## Zn35NbO36 (Cm)
r2SCAN results
largest atomic magnetic moment: 0.43 Bohr magnetons
magnetization: 0.00 T
magnitude of the spin polarization at the Fermi level: 0.00 %

## sodium hexachlorohafnate (R-3)
HSE06 results
computed bandgap: 5.51 eV

## Sr6La2Al5Ta3O24 (R-3m)
HSE06 results
computed bandgap: 5.10 eV

## Ga7AlO12 (P-1), (110) surface
r²SCAN+rVV10 results
electron affinity (semilocal DFT): 3.95 eV
semilocal ionisation potential IP = E_vac − E_V: 7.20 eV

## Cr (Im-3m)
r2SCAN results
ρ: 6.64 g/cm^3
decomposition energy (negative if stable): 0 meV/atom
E_coh: 3.47 eV atom⁻¹
DOS at the Fermi level: 0.10 per eV per atom
experiment: density = 7.14 g/cm³ (bcc, polycrystal, 293 K), cohesive energy = 4.03 eV per atom (sublimation energy)

## (210) Ta3B2 surface (P4/mbm)
r2SCAN results
electron work function: 4.48 eV

## InAlN2 (Pna21), neutral In vacancy, In-rich
r2SCAN results
formation energy: 6.20 eV

## Hf3Cu4Si2 (P-62m), oxygen in an interstitial position
r2SCAN results
binding energy of a single interstitial O atom: 2.73 eV
ΔV_rel(O_i): 7.8 Å3
net cell magnetic moment change ΔM for one added O atom: 0.00 Bohr magnetons

## (105) CaAl2Ge2 surface (I4/mmm)
r2SCAN results
electron work function: 3.58 eV

## (100) RbSb surface (P2_1/c)
the study of adsorption in HSE06 (starting from r²SCAN+rVV10's structures) results
energy of adsorption of CO from the Heyd–Scuseria–Ernzerhof (HSE06) functional: -0.13 eV

## half-Heusler MgCuBi
r2SCAN results
volume per atom: 21.4 Å³/atom

## Sr3Al2N4 (Pnna), hydrogen in an interstitial position
r²SCAN+rVV10, against HSE06's band edges results
defect formation energy of interstitial hydrogen in the +1 charge state for E_F at the top of the valence band: -0.98 eV